{"formula": "16-formula-unit rock-salt MgO supercell with 2 Ti_Mg and 4 Li_Mg", "case": "lowest-energy config. found, stress = 0, SG C2/m, pseudocubic a ≤ b ≤ c", "xc": "PBEsol on r2SCAN+rVV10 geometries", "remark": "not checked against measurements", "mean Born effective charge of Li along a [e]": 1.06, "mean Born effective charge of Li along b [e]": 1.06, "mean Born effective charge of Li along c [e]": 1.21, "mean Born effective charge of O along a [e]": -2.09, "mean Born effective charge of O along b [e]": -2.09, "mean Born effective charge of O along c [e]": -2.10}